DFT results

r²SCAN with a full core hole run on amorphous InGaZnO4, O atom (neighbours Zn at 1.89 Å (which has 4 O), In at 2.14 Å (6 O), Zn at 2.20 Å (5 O), In at 2.21 Å (6 O)), defect-free, quenched sample 3, 1 eV broadening, energy scale calibrated to ZnO's measured peak (remark: such values missed their lab check; a learned potential made the glass) finished: leading-edge position of the O K-edge XAS at σ_abs = 0.25 Mb = 531.73 eV, centroid energy of the O K-edge absorption spectrum between 528 and 548 eV = 538.35 eV, E_peak (O K-edge XAS, peak 1 of 4) = 533.9 eV, E_peak (O K-edge XAS, 2nd of 4 peaks) = 536.4 eV, O K-edge absorption peak energy (3rd of 4 peaks) = 538.2 eV, energy of the 4th of 4 peaks in the oxygen K-edge X-ray absorption spectrum = 540.8 eV